DFT results

DFT (PBE) run on VZrSe4, sheet finished: mean nearest-neighbour (NN) spacing = 2.576 angstrom, height difference Δz between the highest and lowest atoms = 3.247 angstrom, length of lattice vector a = 3.598 angstrom, b = 6.239 angstrom, average distance from the Zr site to its 6 nearest neighbors = 2.675 angstrom
WC run on CoNi2RuSi8 (P2/m, #10), external pressure of 2.5 GPa finished: theoretical bandgap energy = 0.00 eV
SevenNet-0 (machine-learned potential) run on GaInSeTe (Fmmm, #69), +1.2% strain applied along the [100] axis finished: total energy per atom referenced to zero strain = 0.623 meV per atom, tension-positive uniaxial stress = 0.566 GPa
HSE06 hybrid DFT run on ordered Bi2S1.5Te1.5, isolated sheet, biaxial strain ε_∥ = +0.8% finished: ionization potential (IP) = 5.87 eV
DFT (PBE) run on MgCdNF (P3m1) (remark: without LO-TO splitting) finished: highest optical phonon frequency at Γ = 534 cm⁻¹
DFT (PBEsol) run on GeSb2SeTe3, isolated sheet, biaxial strain ε_∥ = -2.4% (remark: doubtful) finished: electron affinity (EA) = 4.33 eV
PBEsol+D3(BJ) run on Na2H6SnO6, sheet finished: effective mass of electrons = 0.58 m0
GFN1-xTB (tight binding) run on C3Ge13 (Cm, #8) (remark: doubtful: it relaxed to a cell whose proportions differ from the given one's by over 8%) finished: lowest ω_opt(Γ) (< 0 if imaginary) = 59.06 cm⁻¹
DFT (PBEsol) run on ordered InAs0.5Sb0.5 (P-4m2, #115), ε_biax = +1% in the (001) plane finished: V/N = 31.6 Å3/atom
AM05+U run on O6Si2Ti (C2, #5), ε_biax = -0.8% in the (001) plane finished: V/N = 15.2 Å3/atom
PBE+D3(BJ) run on ordered Sn0.5Ge0.5O2 (Cmmm, #65) (remark: without LO-TO splitting) finished: highest optical phonon frequency at Γ = 777 cm⁻¹
PET-OMat-S (machine-learned potential) run on AgTe (F-43m, #216) finished: formation enthalpy = 0.04 eV atom⁻¹
PBE+D3(BJ) run on B7N8Sb (Cm, #8), -1.5% strain applied along the [010] axis (remark: doubtful: the k-mesh, or the interpolation on it, may be too coarse) finished: mean transverse strain ε_trans = 0.030 %
PET-OMAD-S (machine-learned potential) run on ordered Al0.25Ga0.75N (P3m1, #156), -2.25% strain applied along the [11-20] axis (remark: without LO-TO splitting) finished: highest optical phonon frequency at Γ = 754 cm⁻¹
DFT (PBEsol) run on AlGaLa2Ni8 (P-6m2, #187) (remark: doubtful: the average over energy may be far from the value at the Fermi level itself, and can even change the other way) finished: near-Fermi-level density of states (DOS, window half-width ≈ 0.4 eV) = 0.672 states/eV per atom
DFT-LDA run on CdHgS3Zn (Imm2, #44), [001]–[100] shear strain: +4.5% finished: effective mass of electrons = 0.08 m0
DFT (PBEsol) run on Ge3N8Zr3 (R3, #146), ε_biax = +1% in the (0001) plane finished: theoretical smallest direct gap = 2.258 eV
rev-vdW-DF2 run on B2NSb (P-6m2, #187) finished: ρ = 4.201 g/cc, mean nearest-neighbour (NN) spacing = 1.930 angstrom, length of lattice vector a = 3.344 angstrom, c-axis lattice parameter = 6.426 angstrom, average distance from the Sb site to its 3 nearest neighbors = 1.930 angstrom
DFT (PBEsol) run on ordered HgS0.75Te0.25 (Cm, #8) finished: ρ = 7.733 g/cc, mean nearest-neighbour (NN) spacing = 2.565 angstrom, length of lattice vector a = 15.80 angstrom, b = 4.272 angstrom, c-axis lattice parameter = 7.360 angstrom, lattice angle β of the conventional cell = 117.5 °
WC run on BrClH2Sr2 (P4mm, #99), +1.6% strain applied along the [100] axis finished: theoretical smallest direct gap = 3.687 eV
SevenNet-l3i5 (machine-learned potential) run on BaGeMg (F-43m, #216) finished: lowest ω_opt(Γ) (< 0 if imaginary) = 145.9 cm⁻¹
DFT-LDA run on AlSb, isolated sheet finished: theoretical bandgap energy = 0.00 eV
DFT (PBE) run on CN5NbTa4W (Pm, #6) finished: near-Fermi-level density of states (DOS, window half-width ≈ 0.4 eV) = 0.146 states/eV per atom
r2SCAN meta-GGA run on Mg5Se6Zn (Cmmm, #65) finished: hole effective mass (harmonic mean over directions) = 0.508 m0